Computed values

## Fm$\bar{3}$m Pd (100)/Pnma SrSnO$_{3}$ (010)
r²SCAN+rVV10 with HSE06 band edges results
remark: this method failed a lab check: a barrier's change between two metals on one substrate
Schottky barrier height for electrons: 1.36 eV
Schottky barrier height for holes: 2.21 eV

## Fm$\bar{3}$m Al (100)/P$\bar{1}$ Nb$_{2}$Se$_{9}$ (001)
r²SCAN+rVV10 with HSE06 band edges results
remark: this method failed a lab check: a barrier's change between two metals on one substrate
Schottky barrier height for electrons: 0.306 eV
Schottky barrier height for holes: 1.18 eV

## β-Al$_{1.5}$In$_{0.25}$Ga$_{0.25}$O$_{3}$/β-Al$_{0.5}$Ga$_{1.5}$O$_{3}$ on a (010) β-Al$_{0.5}$Ga$_{1.5}$O$_{3}$ substrate
a dielectric-dependent hybrid + SOC results
conduction-band offset (β-Al$_{0.5}$Ga$_{1.5}$O$_{3}$ minus β-Al$_{1.5}$In$_{0.25}$Ga$_{0.25}$O$_{3}$): -0.479 eV
calculated E$_{g}$(β-Al$_{1.5}$In$_{0.25}$Ga$_{0.25}$O$_{3}$): 6.30 eV
calculated E$_{g}$(β-Al$_{0.5}$Ga$_{1.5}$O$_{3}$): 5.58 eV

## C2/c Nb2O5(100) on Pmc21 AlGaN2(100) [wurtzite (11-20)]
r²SCAN+rVV10 results
ideal work of separation: 2.69 J/m2
shortest interatomic distance across the interface: 1.82 Å
interface dipole (ID): 1.01 eV

## orthorhombic strontium zirconium trioxide (space group Pnma, No. 62)
HSE06 hybrid DFT results
calculated bandgap: 5.31 eV

## Hf on Al$_{2}$O$_{3}$
r2SCAN meta-GGA results
remark: a learned potential made the glass; this method failed a lab check: effective work function on HfO₂
gate electrode EWF: 3.54 eV

## Mg/ZnSe (001)
r2SCAN meta-GGA results
γ$_{int}$: -1.50 J/m2

## Immm Sr$_{2}$PdO$_{3}$ (101) grown on P6$_{3}$/mmc WSe$_{2}$ (0001)
r²SCAN+rVV10 with HSE06 band edges results
valence-band offset (Sr$_{2}$PdO$_{3}$ minus WSe$_{2}$): 0.144 eV
conduction-band offset (Sr$_{2}$PdO$_{3}$ minus WSe$_{2}$): 0.759 eV

## P4/nmm AgLaOS (102) grown on P4mm BaTiO$_{3}$ (100)
r²SCAN+rVV10 with HSE06 band edges results
valence-band offset (AgLaOS minus BaTiO$_{3}$): 1.53 eV
conduction-band offset (AgLaOS minus BaTiO$_{3}$): 0.636 eV

## Fm$\bar{3}$m TiC (100) with an I4/mmm NbPd$_{3}$ (001) overlayer
r²SCAN+rVV10 results
ideal work of separation: 3.34 J/m2
shortest interatomic distance across the interface: 2.05 Å
work function of NbPd$_{3}$ minus that of TiC: 0.152 eV

## I$\bar{4}$2d CuGaSe$_{2}$ (101) with a P2$_{1}$/c BaO$_{2}$H$_{2}$ (001) overlayer
r²SCAN+rVV10 results
ideal work of separation: 0.557 J/m2
shortest interatomic distance across the interface: 1.94 Å
interface dipole (ID): -1.85 eV

## P$\bar{3}$m1 Ag$_{2}$BaS$_{2}$ (0001) with a R$\bar{3}$m Bi$_{2}$Te$_{2}$Se (0001) overlayer
r²SCAN+rVV10 results
ideal work of separation: 0.517 J/m2
shortest interatomic distance across the interface: 2.85 Å
interface dipole (ID): -0.472 eV

## Si0.46875Ge0.53125/Si0.03125Ge0.96875 on Si(001)
HSE06 + SOC results
conduction-band offset (Si$_{0.03125}$Ge$_{0.96875}$ minus Si$_{0.46875}$Ge$_{0.53125}$): 0.185 eV
valence-band offset (Si$_{0.46875}$Ge$_{0.53125}$ minus Si$_{0.03125}$Ge$_{0.96875}$): -0.460 eV
calculated E$_{g}$(Si$_{0.46875}$Ge$_{0.53125}$): 0.758 eV
calculated E$_{g}$(Si$_{0.03125}$Ge$_{0.96875}$): 0.483 eV

## Fm-3m NiSi2(110) on Cmcm Pd3S(001)
r²SCAN+rVV10 results
ideal work of separation: 3.00 J/m2
shortest interatomic distance across the interface: 2.38 Å

## Hf/Ge (111)
r²SCAN with HSE06 band edges results
Schottky barrier height for electrons: 0.602 eV
Schottky barrier height for holes: 0.0503 eV
experimental value: Hf on Ge: Schottky barrier for electrons 0.64 eV (300 K, n-type, highest reported value)

## P6/mmm SrPd5(10-10) on Fm-3m MgO(100)
r²SCAN+rVV10 results
shortest interatomic distance across the interface: 2.29 Å
interface dipole (ID): 1.34 eV

## P4$_{2}$/mnm MgF$_{2}$ (110) grown on Fm$\bar{3}$m KH (100), coincidence cell 2
r²SCAN+rVV10 with HSE06 band edges results
valence-band offset (MgF$_{2}$ minus KH): -4.67 eV
conduction-band offset (MgF$_{2}$ minus KH): 0.455 eV

## Fm-3m VN(100) on P42/mnm TiO2(110)
r²SCAN+rVV10 results
remark: this method failed a lab check: work of separation
ideal work of separation: 1.01 J/m2

## interface between Os (0001) and TiO2-terminated SrTiO$_{3}$ (001)
r²SCAN+rVV10 results
remark: this method failed a lab check: a work of adhesion's change between two substrates
ideal work of separation: 1.75 J/m2
adhesion work (no more than twice the surface energy of the metal): 1.75 J/m2
contact angle: 121 deg

## R$\bar{3}$m Bi$_{2}$Te$_{2}$S (0001) with an I4/mcm Cr$_{5}$B$_{3}$ (112) overlayer
r²SCAN+rVV10 results
shortest interatomic distance across the interface: 2.47 Å
interface dipole (ID): 0.636 eV

## Rh on Ga2AsP(001)
r²SCAN with HSE06 band edges results
remark: this method failed a lab check: a barrier's change between two contacts on one III–V crystal; this method failed a lab check: a barrier's change between two nitrides or other such compounds on Si or Ge
Schottky barrier height for electrons: 1.17 eV
Schottky barrier height for holes: 0.643 eV

## Pa$\bar{3}$ MgTe$_{2}$ (100) grown on P4/mmm K$_{2}$PdCl$_{4}$ (001)
r²SCAN+rVV10 with HSE06 band edges results
valence-band offset (MgTe$_{2}$ minus K$_{2}$PdCl$_{4}$): 0.646 eV
conduction-band offset (MgTe$_{2}$ minus K$_{2}$PdCl$_{4}$): -0.659 eV

## 1L-PtSe$_{2}$/1L-SnSe
HSE06 with r²SCAN's spin-orbit shift results
calculated E$_{g}$(SnSe): 1.51 eV
calculated E$_{g}$(PtSe$_{2}$): 1.74 eV

## I4/mmm In(101) on P6/mmm VB2(10-11)
r²SCAN+rVV10 results
ideal work of separation: 1.56 J/m2
shortest interatomic distance across the interface: 2.42 Å
work function of In minus that of VB$_{2}$: -0.790 eV